{"compound": "KHg₂InSe₄", "space_group": "I222", "method": "LDA", "remark": "doubtful: it relaxed to a cell whose proportions differ from the given one's by over 8%", "formation energy [eV per atom]": -0.54}
{"compound": "CuAl2-type Ta₂Ni", "system": "-3% isotropic strain within the (001) plane", "method": "PBEsol", "lowest optical phonon at the zone centre (negative if imaginary) [cm⁻¹]": 70.22}
{"compound": "antimony sulfide bromide (SbSBr)", "space_group": "C2/m", "system": "pressure: 2 GPa", "method": "MACE-MPA-0+D3(BJ) (machine-learned potential)", "lowest optical phonon at the zone centre (negative if imaginary) [cm⁻¹]": 61.80}
{"compound": "KBr₂", "space_group": "C2/m", "method": "AM05", "volume [Å³ per atom]": 42.5}
{"compound": "RbCdClBr₂", "space_group": "P2₁/m", "system": "-0.75% isotropic strain within the (001) plane", "method": "HISS", "calculated smallest direct gap [eV]": 4.909}
{"compound": "TaNbO₂Br₄I₂", "space_group": "Cm", "system": "+0.8% strain applied along the [001] axis", "method": "r2SCAN+rVV10", "volume [Å³ per atom]": 27.8}
{"compound": "Ga₄AlN₄Sb", "space_group": "Imm2", "method": "PBEsol", "formation energy [eV per atom]": -0.33}
{"compound": "CoNiB₂", "space_group": "Amm2", "system": "pressure: 4 GPa", "method": "r²SCAN", "electron-phonon coupling constant λ": 0.349, "electrons' mean free path at 300 K [nm]": 6.374}
{"compound": "La4Cu2O", "space_group": "I4/mmm", "method": "PBEsol", "remark": "without LO-TO splitting", "highest zone-center phonon frequency [cm⁻¹]": 354}
{"compound": "Ti4IrRh3Sb4", "space_group": "P-43m", "method": "r²SCAN", "volume [Å³ per atom]": 19.1}
{"compound": "In₃GaAsSb₃", "space_group": "R3m", "system": "fixed In₃GaPSb₃ cell", "method": "PBEsol", "lowest optical phonon at the zone centre (negative if imaginary) [cm⁻¹]": 26.53}
{"compound": "PbCd₂ZnSe₄", "space_group": "Pm", "method": "HSE06", "lowest optical phonon at the zone centre (negative if imaginary) [cm⁻¹]": 22.53}
{"compound": "ZrSe", "space_group": "P4/nmm", "method": "PET-OMAD-S (machine-learned potential)", "bulk modulus [GPa]": 77}
{"compound": "ZnHg3S4", "space_group": "Amm2", "system": "on the lattice of ZnHg3Se4", "method": "HSE06", "calculated band gap [eV]": 0.73}
{"compound": "GaAl₃B₂P₆", "space_group": "P3m1", "method": "PBEsol", "mean electron effective mass [electron masses]": 0.41}
{"compound": "Ta₂WSiC₄", "space_group": "P3m1", "system": "(0001)-plane biaxial strain: +1.6%, cell clamped out of plane", "method": "HSE06", "density of states within about 0.2 eV of the Fermi level [states/eV per atom]": 0.378, "energy relative to the unstrained cell [meV/atom]": 9.685, "mean in-plane stress, positive in tension [GPa]": 7.411}
{"compound": "Cd3Hg2S4Te", "space_group": "Imm2", "system": "at 4 GPa", "method": "N12", "volume [Å³ per atom]": 25.2}
{"compound": "Cd4SSe3", "space_group": "P-43m", "method": "PBEsol0", "calculated smallest direct gap [eV]": 2.079}
{"compound": "BeZn₂Te₃", "space_group": "P3m1", "method": "HSE06", "volume [Å³ per atom]": 26.7}
{"compound": "MgScGa", "space_group": "P6₃/mmc", "method": "r²SCAN", "volume [Å³ per atom]": 19.2}
{"compound": "KNaPH", "space_group": "P3m1", "method": "vdW-DF2", "volume [Å³ per atom]": 24.1}
{"compound": "La₂OS₂", "space_group": "Ibam", "method": "MACE-MPA-0 (machine-learned potential)", "shear modulus (Hill average) [GPa]": 30.99, "Young's modulus (Hill average) [GPa]": 82.39, "Poisson's ratio (Hill average)": 0.329, "longitudinal speed of sound in a polycrystal [km/s]": 4.797, "transverse speed of sound in a polycrystal [km/s]": 2.422, "elastic Debye temperature [K]": 286.4}
{"compound": "KIBr", "space_group": "C2/m", "method": "r²SCAN", "highest zone-centre vibration of the computed cell [cm⁻¹]": 178.2}
{"compound": "Ga₃NPSb", "space_group": "P3m1", "system": "shear strain of +1.5% between the [0001] and [112̄0] directions", "method": "r²SCAN", "remark": "without LO-TO splitting", "highest zone-center phonon frequency [cm⁻¹]": 579}
{"compound": "ScCu₂O₄", "space_group": "I4₁/a", "method": "HISS", "density of states within about 0.4 eV of the Fermi level [states/eV per atom]": 0.126, "spin polarisation near the Fermi level [%]": 100, "largest spin moment on one atom [μB]": 0.517}
{"compound": "MgCr₂O₅", "space_group": "Cmcm", "method": "r²SCAN", "net magnetic moment [μB per atom]": 0.50}
{"compound": "Ca₆SeS₅", "space_group": "P6̄2m", "method": "PBEsol", "formation energy [eV per atom]": -2.10}
{"compound": "Nb₃Fe₃Ni₃InGa₂", "space_group": "Imm2", "method": "r²SCAN", "density of states within about 0.4 eV of the Fermi level [states/eV per atom]": 0.445, "spin polarisation near the Fermi level [%]": 2.56, "highest zone-centre vibration of the computed cell [cm⁻¹]": 248.2, "largest spin moment on one atom [μB]": 1.644, "energy of mixing from NbFeNiGa and NbFeNiIn in the F-43m structure [meV/atom]": 9.214}
{"compound": "LiRu2B2", "space_group": "P4/mbm", "method": "AM05", "formation energy [eV per atom]": -0.34}
{"compound": "ordered Mg₀.₈Zn₀.₂Se", "space_group": "I4/m", "method": "HSE06", "calculated band gap [eV]": 1.87}
{"compound": "Rb2K2BeAs2", "space_group": "R-3m", "method": "LDA+SOC", "hole mass (harmonic mean over directions) [m_e]": 1.484, "highest zone-centre vibration of the computed cell [cm⁻¹]": 798.6}
{"compound": "PbGeSi₆", "space_group": "R3m", "method": "PBEsol", "shear modulus (Hill average) [GPa]": 45.74, "Young's modulus (Hill average) [GPa]": 114.5, "elastic constant C11 [GPa]": 143.9, "elastic constant C12 [GPa]": 46.93, "elastic constant C13 [GPa]": 40.51, "elastic constant C33 [GPa]": 146.7}